Simulation summary

At the HSE06@PBE level, Mg₂CdZn₃O₆ (magnesium cadmium zinc oxide) [P3m1] (+3% biaxial strain in the (0001) plane, other dimensions held) shows a calculated bandgap of 1.93 eV.

According to GW (G0W0@PBE), perovskite barium stannate (+1% uniaxial strain along [111]) has a calculated bandgap of 2.05 eV. In the lab, unstrained BaSnO3 (perovskite, Pm-3m) shows a band gap of 3.1 eV.

At the PBEsol level, intermetallic Mn₂Ni₃Zn [P4/mmm] shows a calculated bandgap of 0.00 eV.

At the AM05 level, Ag₂ClF [P4/mmm] shows a calculated bandgap of 0.17 eV.

According to HSE06@PBE, a 2D slab of magnesium bromide has a calculated bandgap of 5.56 eV.

According to HSE06, HfZrS₂Se₂ [Cm] (+0.75% uniaxial strain along [001]) has a calculated bandgap of 1.18 eV.

According to rSCAN, LuInGa₂O₆ (lutetium indium gallium oxide) [P3̄m1] has a calculated bandgap of 2.31 eV.

At the LDA level, GeZr₂O₆ [C222] shows a calculated bandgap of 4.39 eV.